First-principles data

At the HSE06 level, an O2 molecule at an interstitial site in amorphous InGaZnO with an In:Ga:Zn ratio of 1:1:4 (mean over sites beside voids) (remark: a learned potential made the glass; not checked against measurements, and a related check on crystals missed) shows an effective correlation energy U of 0.50 eV.
According to LAK on r²SCAN geometries, InP (F-43m) with Sn on 1.56% of the In sites (3.1×10²⁰ cm⁻³) (periodic array of neutral dopants, at the undoped r2SCAN+rVV10 lattice, no spin-orbit coupling) (remark: not checked against measurements; one dopant per cell can't show mixed charge states) has a number of free electrons per dopant of 1.
According to r²SCAN ΔSCF, a Ga atom (with a share of the trapped electrons; neighbours O at 1.91, 1.92 and 1.96 Å; nearest metal Zn at 2.49 Å; 1.54 Å from the defect) at an O vacancy holding one H (charge -1; as H on metal; the missing O was bonded to 1 Ga and 2 Zn; nearest metals Ga at 1.5 Å, Zn at 1.7 Å, Zn at 1.8 Å, Zn at 2.7 Å and Ga at 3.3 Å) in amorphous In-Ga-Zn oxide (In:Ga:Zn = 1:3:6) (remark: not checked against measurements; a learned potential made the glass; metals trap two of the electrons, and in HSE06 such forms are almost never as stable as charge +1; without the cell's charged background, about 0.2 eV higher per unit of positive charge) has a core-level Ga 2p binding-energy shift (relative to its element's mean in the defect-free film) of -0.48 eV.
At the B2GP-PLYP-D3(BJ)//ωB97X-D3(BJ) level, the gas-phase ion-pair formation e⁻ + MoO2(OiPr) → MoO2⁻ + OiPr⁺ (rearranged) + e⁻ (remark: not checked against measurements) shows a thermochemical threshold energy at 0 K of 8.42 eV.
According to r²SCAN+rVV10, one H2O molecule in a-Si:H supercell of composition H12Si108 (hydrogen atomic fraction 10%) (at one cell's lowest site, centred 2.66 Å from the nearest atom of the undisturbed glass, closest contact H to H 1.77 Å) (remark: not checked against measurements; a learned potential made the glass; bonds of the glass change; for the intact gas, which may also react with the glass) has a solution energy (from the free gas, negative if bound) of -0.63 eV and a zero-point correction to the solution energy of 0.09 eV.
At the HSE06 level, Si on Ga's site next to a vacancy of In in InGaZnO4 (P2/m) (Ga and Zn ordered in rows, charge -1, spin 1/2, on the In site with 6 O at a mean 2.19 Å, about C1 symmetry, nucleus: In with 6 O at 2.09 to 2.26 Å, 2.24 Å from the atom with the most spin) shows a quadrupole coupling eQVzz/h of ¹¹⁵In of 153 MHz, a field-gradient asymmetry η of 0.56, a net spin on the atom (in its Voronoi cell) of -0.005 electrons, a net s spin on the atom (in its PAW sphere) of -0.003 electrons and a net p spin on the atom (in its PAW sphere) of -0.005 electrons.
At the transition-state theory on HSE06-D3(BJ)//r²SCAN+rVV10 level, the reaction Mo(C6H6)2 → Mo(C6H6)* + C6H6 on amorphous Si3N4 with surface densities of 4.3 NH2 and 4.3 NH per nm² (1.16 nm² cell, gas at 10 Pa) (remark: r2SCAN+rVV10 missed its lab check on sticking probabilities; a lower path may exist; a structure isn't fully relaxed; its edge-sharing tetrahedra may be unusually reactive; one patch of a glass that a learned potential made; the saddle may be that of another motion; the slab has a lower form) shows a log10 of the net rate per site in s⁻¹, ignoring competing reactions (150 °C) of -14.0, a log10 of the net rate per site in s⁻¹, ignoring competing reactions (250 °C) of -11.4, a log10 of the net rate per site in s⁻¹, ignoring competing reactions (350 °C) of -9.6 and a log10 of the net rate per site in s⁻¹, ignoring competing reactions (450 °C) of -8.3.
At the HSE06 level, F_O-Li_Zn in ZnO (in its lowest form at each charge) (remark: not checked against measurements) shows a lowest principal value of the elastic dipole (positive if it expands the crystal) (charge 0) of -0.1 eV, a middle principal value of the elastic dipole (positive if it expands the crystal) (charge 0) of 0.3 eV and a highest principal value of the elastic dipole (positive if it expands the crystal) (charge 0) of 0.9 eV.
At the transition-state theory on optB88-vdW//r²SCAN+rVV10 level, the reaction Ru(tmm)(CO)3 → C7H5O3Ru* + H* (by C-H scission; Ru(tmm)(CO)3 = tricarbonyl(trimethylenemethane)ruthenium) at a full inhibitor layer of trimethoxy(propyl)silane (bound by Si(nPr)(OMe)3 → SiC6H15O3* + ½ H2; 1.8 per nm²) on clean Pt(111) surface (1.67 nm² cell, gas at 10 Pa) (remark: not checked against measurements; an unconfirmed saddle; assumes that the H is carried off; with estimated vibrations) shows a log10 of the net rate per site in s⁻¹, ignoring competing reactions (150 °C) of -12.9, a log10 of the net rate per site in s⁻¹, ignoring competing reactions (250 °C) of -10.8 and a log10 of the net rate per site in s⁻¹, ignoring competing reactions (350 °C) of -9.3.
According to r²SCAN+rVV10//rev-vdW-DF2, the reaction 13/3 AlH3(N(CH3)3)(g) + TiI4(g) → Al3Ti(s) + 4/3 AlI3(g) + 13/3 N(CH3)3(g) + 13/2 H2(g) (remark: this method missed its lab check, putting depositions too far uphill) has an electronic reaction energy of -0.64 eV, a reaction free energy with each gas at 1 bar (200 °C) of -4.76 eV, a reaction free energy with each gas at 1 bar (300 °C) of -5.55 eV and a reaction free energy with each gas at 1 bar (400 °C) of -6.36 eV.
At the r2SCAN level, Lu2Pt (Pnma) (r2SCAN structure, axes b < a < c) shows a ballistic conductance per area (across the (001) plane) of 0.343 ×10¹⁵ S/m², a ballistic conductance per area (across the (100) plane) of 0.230 ×10¹⁵ S/m², a ballistic conductance per area (across the (010) plane) of 0.434 ×10¹⁵ S/m², a ballistic conductance per area (across the (110) plane) of 0.383 ×10¹⁵ S/m², a ballistic conductance per area (across the (101) plane) of 0.272 ×10¹⁵ S/m² and a ballistic conductance per area (across the (011) plane) of 0.406 ×10¹⁵ S/m².
At the r²SCAN-D4//ωB97X-D3(BJ) level, the gas-phase ion-pair formation e⁻ + InMe(SMe) → In(SMe)⁺ + CH3⁻ + e⁻ (remark: not checked against measurements) shows a thermochemical threshold energy at 0 K of 8.83 eV.
At the transition-state theory on rev-vdW-DF2//r²SCAN+rVV10 level, the reaction O-H* + SnCl4 → O-SnCl3* + HCl on amorphous HfO2 with 6.7 OH/nm² (1.19 nm² cell, gas at 10 Pa) (remark: this method missed its lab check on sticking probabilities; a lower path may exist; one patch of a glass that a learned potential made; the saddle may be that of another motion) shows a Arrhenius activation energy of the reaction from the adsorbed state (250 °C) of 1.28 eV, a log10 of the rate constant of the reaction from the adsorbed state in s⁻¹ (250 °C) of 1.4, a log10 of the reverse rate constant in s⁻¹ (250 °C) of 12.5 and a log10 of the reaction probability per collision (250 °C) of -0.9.
According to PBEsol ΔSCF on r²SCAN+rVV10 geometries, a surface Ge atom (bonded to 3 Si, and to Si of the adsorbate; 0.4 Å below the adsorbate-free surface's top heavy atom) beside reacted SiMe2(NMe2)2 (split into C4H12NSi (on Ge and Si) and C2H6N (on Si)) on bare Si0.5Ge0.5(100), with buckled dimers (p(2×2)) (coverage 0.82 per nm²) (remark: its lab check passed, but had no case like this; one random arrangement of the alloy; a 3p hole stands in for the 3d one; other products may be lower) has a core-level Ge 3d5/2 binding energy (from the vacuum level of the adsorbate-free surface, calibrated to one measured line) of 34.04 eV and a core-level Ge 3d5/2 binding-energy shift (relative to the substrate's own line) of 0.11 eV.
According to PBE0-D3(BJ), gaseous OCHNCO has a dipole moment of 1.88 D, a HOMO energy of -8.69 eV, a calculated HOMO-LUMO gap of 6.97 eV, a zero-point energy of 86.1 kJ/mol and a standard entropy at 298 K of 294 J/(mol K).
At the rev-vdW-DF2 level, SiH3I(a) → SiH3(a) + I(a) on NiSi(111)-Ni/Si (remark: this method missed its lab check; the saddle is mainly another motion than the bond's breaking) shows an activation barrier from the adsorbed reactant of 0.20 eV and an energy of the transition state relative to the gas-phase reactant of -0.34 eV.
According to CCSD(T)//PBE0-D3(BJ), the gas-phase reaction Hf(MeCp)(NH2)3 → Hf(MeCp)(NH2)2 + NH2 (remark: not checked against measurements) has a bond dissociation enthalpy at 298 K of 425.7 kJ/mol.
According to harmonic transition-state theory on rev-vdW-DF2, the elementary step NH3* + I* → NH2* + HI* on β-Mo2N(001) with mixed Mo/N termination (remark: this method missed its lab check on barriers) has a log10 of the backward rate constant in s⁻¹ (300 °C, per site at unit coverages) of 10.3.
At the r²SCAN+rVV10//rev-vdW-DF2 level, H2(ads) → 2 H(ads) on Ir(111) with 15.5 preadsorbed Zn atoms per nm² (1.03 nm² cell) (remark: the same calculation in rev-vdW-DF2 missed its lab check on clean surfaces' barriers; only an estimate, as no saddle converged) shows an activation barrier from the adsorbed reactant of 1.34 eV, a reverse activation barrier from the separately adsorbed products of 0.74 eV and an energy of the transition state relative to the gas-phase reactant of 1.31 eV.
According to r2SCAN, an O atom (neighbours Ga at 1.83 Å (which has 3 O), Zn at 1.93 Å (4 O), Zn at 1.99 Å (5 O); 2.6 Å from the defect) at an O vacancy holding one H (charge -1; as H on metal; the missing O was bonded to 2 In and 1 Ga; nearest metals In at 1.9 Å, Ga at 2.1 Å, In at 2.3 Å, Zn at 2.7 Å and Zn at 3.2 Å) in a-In–Ga–Zn–O with cation ratio In:Ga:Zn = 2:1:1 (remark: not checked against measurements; a learned potential made the glass; it may ionize in a larger cell; metals trap two of the electrons, and in HSE06 such forms are almost never as stable as charge +1; without the cell's charged background, about 0.2 eV higher per unit of positive charge; with the core hole its sign may differ) has an initial-state O 1s binding-energy shift (relative to its element's mean in the defect-free film) of -0.35 eV and an initial-state O 1s binding-energy shift (relative to the same atom without the defect) of -0.32 eV.
At the r²SCAN ΔSCF on r²SCAN+rVV10 geometries level, a C atom (in a molecule with no bond to the surface; bonded to 2 C and S) of intact adsorbed PhSH on am-SiO2 with a surface concentration of 4.1 Si-CH3 moieties per nm² (coverage 0.69 per nm²) (remark: its lab check passed, but had no case like this; one small patch, and a learned potential made the glass) shows a core-level C 1s binding energy (from the vacuum level of the adsorbate-free surface, calibrated to one measured line) of 290.10 eV.
At the rev-vdW-DF2 level, cyclo[CH(SiH)CHCHCHCH] adsorbed on Si-terminated ZrSi2(021) (axes c < a < b) shows a net Bader charge on the adsorbate of -1.14 e, a work function change on adsorption (one adsorbate per 0.92 nm²) of -0.84 eV and a highest harmonic wavenumber of the adsorbate of 3113 cm-1.
According to RPBE, the Cl impurity in a Σ3 [1-10](112) symmetric tilt boundary of FCC Rh (1.41 solute atoms per nm²) (remark: the same calculation in r2SCAN missed its lab check) has a segregation energy from its most stable site in bulk Rh (negative if bound) (most stable site) of -1.04 eV.
According to r2SCAN, the CsCl-type RuAl(110) / CsCl-type IrAl(110) junction (listed from the bottom up, strained by up to 0.2%, close-packed rows parallel) (remark: an idealized interface) has an interlayer spacing (between the lower RuAl and the upper IrAl) of 2.11 Å, a shortest Al-Al distance (between the lower RuAl and the upper IrAl) of 2.98 Å, a shortest Al-Ir distance (between the lower RuAl and the upper IrAl) of 2.65 Å, a shortest Ru-Al distance (between the lower RuAl and the upper IrAl) of 2.52 Å and a shortest Ru-Ir distance (between the lower RuAl and the upper IrAl) of 2.99 Å.